First-principles data

crystal  symmetry  functional  result
rhombohedral AsCdGaS  R3m  a thermal average over PBEsol's bands (fitted to HSE06's, with spin-orbit coupling)  holes' conductivity mass on HSE06's bands 0.333 mₑ
MgCdO2  R-3m  r2SCAN  shear modulus 77 GPa; Young's modulus 198 GPa